DFT results

With r2SCAN meta-GGA, we obtain for a substitutional P impurity at the N site in wurtzite gallium nitride (space group P63mc, no. 186) (net charge 0 e) (remark: such values missed their lab check, which had only other elements) a Ga 2p binding-energy shift from the defect-free crystal in the initial-state approximation (average of 4 atoms 2.2 Å from the defect center) of 0.09 eV, an initial-state shift in Ga 2p core-electron binding energy (ΔCEBE) from its perfect-crystal value, for a single atom 3.2 Å from the defect center of 0.11 eV and an initial-state shift in Ga 2p core-electron binding energy (ΔCEBE) from its perfect-crystal value, for a single atom 3.7 Å from the defect center of 0.05 eV.